Calculated properties

We ran HSE06 on H interstitial in amorphous Sn-Zn-O (Sn:Zn = 2:1) (remark: a learned potential made the glass; probably too shallow; leaves out levels buried in the valence band) and found that its SD over sites of the filled KS level of H, q = -1 is 0.13 eV.